First-principles data

VNi5 (space group C2/m), (110) surface, 6.3 Å film / r2SCAN meta-GGA / computed band gap 0.00 eV
CaAgSb (space group Pnma, No. 62) / HSE12 / computed band gap 0.53 eV
NbWSe₄ (space group Pm, No. 6) / r2SCAN+rVV10 / computed band gap 0.00 eV
ordered Mg₀.₂₅Hg₀.₇₅Te (space group R3m, No. 160) / DFT (PBEsol) / computed band gap 0.00 eV
CuC₄N₃ (space group Ima2, No. 46) / rev-vdW-DF2 / computed band gap 2.59 eV
Ag5Cu3 (space group I4mm), (100) surface, 7.9 Å film / r2SCAN meta-GGA / computed band gap 0.00 eV
LaIrGe₂ (001) surface (space group Cmcm, No. 63), 6.6 Å slab / DFT (PBEsol) / computed band gap 0.00 eV
CaCo₂P₂, (100)-oriented slab, about 8 Å thick, orientation given in the ordered crystal's axes, with barium in place of the outermost calcium / HSE06 hybrid DFT / computed band gap 0.00 eV